Calculated properties

1. Ba3Pt8Zn [R3m]: r²SCAN N(E$_F$) 0.35 per eV per atom
2. Y$_2$Mo$_3$Ge$_4$ [Pnma]: r²SCAN N(E$_F$) 0.30 per eV per atom
3. Y$_2$RhGeSi [C2/m]: r²SCAN N(E$_F$) 0.41 per eV per atom
4. Pd$_{15}$Zn$_4$Bi [P4/mmm]: r²SCAN N(E$_F$) 0.85 per eV per atom
5. Co2Sc3B2N3 [I4/mmm]: r²SCAN N(E$_F$) 0.23 per eV per atom
6. TiIr$_3$Zn$_2$ [Cmmm]: r²SCAN N(E$_F$) 0.18 per eV per atom
7. TiMoSb4 [Cm]: r²SCAN N(E$_F$) 0.13 per eV per atom
8. PtBi4 [C2/c]: r2SCAN+rVV10 N(E$_F$) 0.35 per eV per atom
9. Ca$_3$Mg$_8$Zn$_3$ [Immm]: r²SCAN N(E$_F$) 0.54 per eV per atom
10. MnCrTe$_3$ [R$\bar{3}$]: r2SCAN+rVV10 N(E$_F$) 0.28 per eV per atom
11. Sc$_5$ZrZn$_3$ [P6$_3$/mcm]: r²SCAN N(E$_F$) 0.65 per eV per atom
12. Eu2NiPdGa4 [Amm2]: r²SCAN N(E$_F$) 0.68 per eV per atom
13. Mg$_3$Hf$_2$TaN$_6$ [C2/m]: r²SCAN N(E$_F$) 0.15 per eV per atom
14. CaSc$_2$Au$_4$Al [R$\bar{3}$m]: r²SCAN N(E$_F$) 0.37 per eV per atom
15. Sc$_2$Hf$_2$N$_3$ [C2/m]: r²SCAN N(E$_F$) 0.28 per eV per atom
16. HfCrAl$_6$ [P4/mmm]: r²SCAN N(E$_F$) 0.26 per eV per atom